PBEsol gives hexagonal diamond Si (space group P63/mmc) (+2.25% shear strain between [1-100] and [11-20]) an energy relative to the unstrained cell of 2.077 meV/atom and a shear stress of 1.481 GPa.